monoclinic HfO2 (P21/c), N on O's site next to Sr on Hf's site, charge +2, spin 1/2, on the O site with 3 Hf at a mean 2.08 Å, about C1 symmetry, nucleus: O with 1 N at 1.38 Å and 3 Hf at 2.24 to 2.37 Å, 1.38 Å from the atom with the most spin
functional: HSE
¹⁷O hyperfine coupling (Axx + Ayy + Azz)/3: -13.8 MHz
axial component of the ¹⁷O hyperfine tensor, (A∥ − A_iso)/2: -20.6 MHz
¹⁷O quadrupolar coupling constant CQ: -11.8 MHz
asymmetry parameter η: 0.41
local spin population from Voronoi analysis: 0.104 electrons
site-projected net spin of s character (PAW sphere): 0.002 electrons

polar orthorhombic (Pca21) HfO2 with Mg on 6.25% of the cation sites and compensating vacancies on 3.12% of the O sites, (001) film at -2% biaxial strain, one quasi-random Hf30Mg2O62 cell, uniform polarization reversal through the tetragonal structure
functional: DFT-LDA
remark: not checked against measurements; the tetragonal structure is distorted
switching barrier Eb: 39.2 meV per formula unit
energy difference between the reversed and initial states at fixed dopant positions: 9.0 meV per formula unit
spontaneous polarization Ps (half the switched charge along c): 52.2 μC/cm²

sapphire (Al2O3), chlorine-silicon pair (Cl_O–Si_Al), charge +1, spin 1/2, about C1 symmetry, nucleus: Si with 3 O at 1.68 to 1.73 Å and 1 Cl at 2.38 Å, part of the defect and with the most spin
functional: r2SCAN on HSE06 geometries
remark: this charge is never the stable one; the isotropic part lacks core polarization
isotropic part of the ²⁹Si hyperfine tensor: -2236 MHz
b(²⁹Si) (A∥ = a + 2b): -51.5 MHz

hydroxylated (-111) surface of monoclinic ZrO2 with 4.5 bridging OH groups per nm², C atom (bonded to 3 H and Hf) of intact adsorbed Hf(MeCp)2Me(OMe), adsorbed at an areal density of 0.75/nm²
functional: r2SCAN ΔSCF on r2SCAN+rVV10 geometries
remark: not checked against measurements
core-level C 1s binding-energy shift (relative to C bonded to 3 H and Hf in gaseous Hf(MeCp)2Me(OMe)): -0.54 eV
initial-state part of the C 1s shift (relative to C bonded to 3 H and Hf in gaseous Hf(MeCp)2Me(OMe)): 0.66 eV
final-state (screening) part of the C 1s shift (relative to C bonded to 3 H and Hf in gaseous Hf(MeCp)2Me(OMe)): -1.20 eV

PtAl2 (Fm-3m), I bound to the Al vacancy, I with 4 Pt and 6 Al neighbors, incl. vacancy formation, μ_I from HI with H2 released, μ_Al from pure Al
functional: r2SCAN+rVV10 on rescaled r2SCAN geometries
remark: not checked against measurements
solution energy without ZPE correction: 2.96 eV
solution energy E_sol with r²SCAN ZPE: 2.98 eV

anatase TiO2 (101) surface without adsorbates, etch step F2(g) → F (on 1 O) + F (on 1 Ti) (F2 breaking its F-F bond), 1.16 nm² slab model
functional: transition-state theory on r2SCAN+rVV10
remark: not checked against measurements
common logarithm of the rate in s⁻¹ per empty site for crossing the barrier from the gas at 1 Torr and 600 °C: 4.5

RuSi (Pm-3m), vacancy-mediated germanium diffusion, Ru-site species + V_Ru pair, chemical-potential range cut off by elemental precipitation or spontaneous vacancies, stability against other compounds not imposed
functional: r²SCAN
remark: this method missed its lab check; may not be converged with the cell's size; an upper bound; diffusion in real samples may be far faster
activation energy of diffusion with equilibrium vacancies, Ru-rich: 3.62 eV
activation energy of diffusion with equilibrium vacancies, Si-rich: 3.35 eV

CH3C(O)O adsorbed on the Pt (111) facet
functional: rev-vdW-DF2
net QTAIM charge on the adsorbate: -0.39 e
ΔΦ upon adsorption (1 adsorbate per 1.29 nm²): -0.64 eV
wavenumber of the stiffest harmonic adsorbate mode: 3075 1/cm